[LAK on r2SCAN geometries] amorphous In-Ga oxide (In:Ga = 1:1), Ga atom (bonded to 5 O; to 6 O without the defect; 3.99 Å from the defect) at an O vacancy holding one H (charge -1; as H on metal; the missing O was bonded to 4 In; nearest metals In at 2.0 Å, In at 2.1 Å, In at 2.3 Å, In at 2.4 Å and In at 3.8 Å) (remark: such values missed their lab check; a learned potential made the glass; it may ionize in a larger cell; metals trap two of the electrons, and in HSE06 such forms are almost never as stable as charge +1): C_Q (e²qQ/h) of ⁷¹Ga = 29.4 MHz
[HSE06 on r2SCAN geometries] amorphous Ga-Zn oxide (Ga:Zn = 5:1), Ga atom (bonded to 4 O at 1.82 to 1.92 Å) (the 2nd highest in coupling of 3 such), defect-free, quenched sample 6 (remark: such values missed their lab check; a learned potential made the glass): C_Q (e²qQ/h) of ⁷¹Ga = -14.5 MHz